Simulation summary

formula; symmetry; system; theory; E_form of the lowest-energy stoichiometric antisite pair [eV]
HfPtSn; F-43m; elements: metals; r2SCAN; 3.78